formula, symmetry, system, functional, remark, result, experiment
titanium cobalt phosphide Ti₂Co₁₂P₇, "P-6, no. 174", -, PBEsol, "doubtful: the average over energy may be far from the value at the Fermi level itself, and can even change the other way", spin polarisation in the vicinity of the Fermi level -9.54 %, -
GeSSe, Cc, -, PW91, doubtful, reciprocal of the direction-averaged inverse hole effective mass 0.944 m_e, -
zirconium tungsten hafnium nitride ZrWHf₂N₄, "P-3m1, no. 164", -, PBEsol, -, mass per unit volume 12.58 g/cc; nearest-neighbor distance averaged over all atoms 2.240 Å; cell parameter a 3.021 Å; cell length c 11.49 Å; average Hf-site bond length (6 nearest neighbors) 2.258 Å, -
Ag2InTaO5, P4mm, -, PBEsol, -, electronic DOS in a window of about ±0.2 eV centered on the Fermi energy 0.056 states/eV per atom, -
CdF2, P6222, -, PBEsol+D3, -, reciprocal of the direction-averaged inverse hole effective mass 2.241 m_e, -
ordered Sc₀.₅In₀.₅N, "P3m1, no. 156", keeping the ScGaN₂ lattice, PBE, -, theoretical band-gap energy 1.97 eV, -
bcc Sb, -, -, PET-OMat-S (machine-learned potential), -, "speed of sound (longitudinal, polycrystalline) 3.378 km/s; transverse sound velocity v_t of the polycrystalline aggregate 1.526 km/s; Debye temperature from elastic constants 170.2 K", "Sb (R-3m): transverse speed of sound = 1.8 km/s (295 K), Debye temperature = 211 K (low-temperature value); Sb (α-As type, R-3m): longitudinal speed of sound = 3140 m/s"
Pd₄GeTi, "P-6m2, no. 187", P = 9 GPa, PBE, -, electronic DOS in a window of about ±0.2 eV centered on the Fermi energy 0.704 states/eV per atom, -